According to PBE, NbRuO4 in #65 (at 5 GPa) has an electronic DOS in a window of about ±0.2 eV centered on the Fermi energy of 0.687 states/eV per atom and a spin polarisation in the vicinity of the Fermi level of -33.67 %.
At the r2SCAN level, TaGe in F-43m shows an electronic DOS in a window of about ±0.2 eV centered on the Fermi energy of 0.687 states/eV per atom and a mean carrier speed at the Fermi energy of 4.361 10⁵ m/s.